Simulation summary

crystal & symmetry & system & theory & remark & result & measured \\
\hline
(11-20)-oriented GaBP2 surface & No. 160 & 5.2-Å-thick slab & HSE06@PBE & - & calculated band gap 0.92 eV & - \\
InAlSbAs & P3m1 & (11-20) surface, 19.7 Å film & vdW-DF-C09 & doubtful: it includes the strain energy of another functional's geometry & surface energy 0.63 J/m2 & - \\
RbKGeF6 & P3m1 & - & PBE & without LO-TO splitting & highest zone-center phonon 557 cm-1 & - \\
β-TeO2 & Pbca & - & revPBE+D3(BJ) & doubtful: it includes the strain energy of another functional's geometry & formation energy -0.91 eV/atom & formation enthalpy = -323 kJ/mol (orthorhombic) \\
InS (indium(II) sulfide) & No. 194 & 2D sheet, 1 monolayer & r2SCAN & - & calculated band gap 2.37 eV & bulk InS (orthorhombic, Pnnm): band gap = 2.07 eV (4.2 K) \\
Mg3CdH2F6 & No. 12 & - & PBEsol & - & volume 12.1 Å³/atom & - \\
Al6AsP2Sb3 & P31m & - & PBE & - & bulk modulus 59 GPa & - \\
HgIn2 & - & (100)-oriented slab, t ≈ 9 Å, outermost Hg atoms replaced with Ag & PBEsol & - & work function 4.09 eV & - \\